{"formula": "SrCu₂In₅", "sg": "Immm", "xc": "r2SCAN meta-GGA", "remark": "metallic, and in good metals electrons carry most of the heat", "bulk over shear modulus": 1.86, "longitudinal sound speed [km/s]": 3.73, "transverse sound speed [km/s]": 2.09, "mean sound speed [km/s]": 2.32, "Debye temperature [K]": 243, "minimum lattice thermal conductivity [W/(m K)]": 0.54}
{"formula": "Sc₆Se₅S", "sg": "C2/m", "xc": "r2SCAN meta-GGA", "remark": "metallic, and in good metals electrons carry most of the heat", "bulk over shear modulus": 1.65, "longitudinal sound speed [km/s]": 5.64, "transverse sound speed [km/s]": 3.27, "mean sound speed [km/s]": 3.63, "Debye temperature [K]": 397, "minimum lattice thermal conductivity [W/(m K)]": 0.92}